crystal  space group  functional  result
Y₂LaInO  #123  DFT-LDA  near-Fermi-level density of states (DOS, window half-width ≈ 0.2 eV) 0.560 states/eV per atom
MgTiPd₂  #225  r2SCAN meta-GGA  lowest zone-center optical phonon frequency (negative if imaginary) 101.1 cm-1